HSE06 on r2SCAN geometries run on rearranged form of amorphous HfO2 with F, then modified (O replaced by 2 F: 3.3 per nm²), recoil ejection of HfF5 from the surface, kick along the outward normal to the group HfF5 as a whole with ligands that it shared with its neighbours, which has 1 Hf-O, 1 Hf-F and 4 F-Hf bonds to the surface and whose Hf lies 2.21 Å below the highest atom, 1.19 nm² cell at 0 K (remark: not checked against measurements; a learned potential made the glass) finished: frozen-atom removal energy (to take neutral HfF5 far away with every atom frozen) = 14.49 eV
RPBE on r2SCAN geometries run on H-passivated Si(111) (initially one H per top-layer Si) with HF added at a coverage of 2.6 nm⁻², recoil ejection of F from the surface, kick along the outward normal to the F atom, which has 1 F-Si bond to the surface and is outermost, 1.15 nm² cell at 0 K (remark: the same calculation in r2SCAN missed its lab check on differences between elements' cohesive energies) finished: frozen-atom removal energy (to take neutral F far away with every atom frozen) = 6.44 eV
r²SCAN run on surface obtained by adding 6.3 Cl atoms per nm² to bare Al(100), recoil ejection of AlCl2 from the surface, kick along the outward normal to the group AlCl2 as a whole, which has 2 Al-Cl bonds to the surface and whose Al lies 1.81 Å below the highest atom, 1.27 nm² cell at 0 K (remark: this method missed its lab check on differences between elements' cohesive energies) finished: frozen-atom removal energy (to take neutral AlCl2 far away with every atom frozen) = 3.13 eV